compound	symmetry	system	functional	remark	result
SiC	P63mc	thallium substituting for silicon at a (0001) quadruple Shockley-type stacking fault, (4,4) in Zhdanov notation,, 4H structure, stacking in Zhdanov notation toward the Si-polar face, net charge -1, ΔE = E(site) − E(bulk h site on the polar fault's lower-energy side)	r2SCAN (VASP)	not checked against measurements; uncertain by about 0.01 eV from the potential step across the fault	relative energy of the site in a hexagonally stacked layer 0.9 Å from the fault centre towards the anion-terminated face 0.118 eV; E_seg (cubic stacking, 1.6 Å from the fault midplane toward the cation face) 0.211 eV; relative defect energy ΔE at a cubic (k) site 3.5 Å from the fault mid-plane towards the anion-polar face 0.203 eV; E_seg (cubic stacking, 4.1 Å from the fault midplane toward the cation face) 0.144 eV; relative defect energy ΔE at a cubic (k) site 13.5 Å from the fault mid-plane towards the anion-polar face 0.338 eV
Rh_4 supported on β-Si3N4 (10-10) with 4.5 NH2 per nm² and 4.5 NH per nm²	-	lowest-energy isomer identified, without surface reaction	DFT (PBEsol)	the same calculation in r2SCAN+rVV10 missed its lab check; an atom lies within the surface; may include a change of the surface itself	energy gain per atom on clustering of isolated adatoms (positive if clustering is favourable) 1.24 eV; E_(N−1) + E_1 − E_N (adsorbed clusters and isolated adatom) 2.65 eV